Calculated properties

crystal, case, functional, d_avg(Ti–Cl) [Å], d_avg(Ti–As) [Å], shortest intermolecular carbon–hydrogen contact distance [Å], shortest intermolecular chlorine–hydrogen contact distance [Å], nearest H–H distance between neighbouring molecules [Å]
solid Ti(C18H15As)2Cl4 (C18H15As has SMILES c1ccc([As](c2ccccc2)c2ccccc2)cc1), "molecular crystal, space group P-1, Z = 1 per primitive cell, ordered model of a disordered crystal", rev-vdW-DF2, 2.293, 2.755, 2.61, 2.77, 2.20